Computed values

Q: What does r2SCAN give for Li5Sc2Zr3S10 [P3m1]?
A: The theoretical density is 3.27 g/cm^3, the decomposition energy (negative if stable) is 80 meV/atom, the cohesive energy is 4.92 eV atom⁻¹ and the N(EF) is 0.28 per eV per atom.

Q: What does r2SCAN give for orthorhombic RhNiCo4 [Amm2, #38]?
A: The theoretical density is 9.74 g/cm^3, the decomposition energy (negative if stable) is 21 meV/atom, the cohesive energy is 4.83 eV atom⁻¹ and the N(EF) is 0.74 per eV per atom.

Task: estimate the r2SCAN result for Nb3B4As [P-6m2].
Answer: theoretical density 7.40 g/cm^3, decomposition energy (negative if stable) 8 meV/atom, cohesive energy 6.63 eV atom⁻¹ and N(EF) 0.29 per eV per atom

Q: What does r2SCAN give for LuNi3Zn2 [P6/mmm]?
A: The theoretical density is 9.47 g/cm^3, the decomposition energy (negative if stable) is -4 meV/atom, the cohesive energy is 3.93 eV atom⁻¹ and the N(EF) is 0.46 per eV per atom.

Q: What does r2SCAN give for HfCo8 [I4/mmm]?
A: The theoretical density is 10.19 g/cm^3, the cohesive energy is 4.92 eV atom⁻¹ and the N(EF) is 0.727 per eV per atom.

Task: estimate the PBE result for cubic BeIr [P213, #198].
Answer: theoretical density 14.58 g/cm^3, decomposition energy (negative if stable) 157 meV/atom, cohesive energy 5.93 eV atom⁻¹ and N(EF) 0.54 per eV per atom

Q: What does r2SCAN give for orthorhombic PdZrGe [Pnma, #62]?
A: The theoretical density is 8.73 g/cm^3, the decomposition energy (negative if stable) is -154 meV/atom, the cohesive energy is 5.51 eV atom⁻¹ and the N(EF) is 0.06 per eV per atom.

Q: What does PBE give for cubic IrSrP [P213, #198]?
A: The theoretical density is 7.97 g/cm^3, the decomposition energy (negative if stable) is -142 meV/atom, the cohesive energy is 5.13 eV atom⁻¹ and the N(EF) is 0.23 per eV per atom.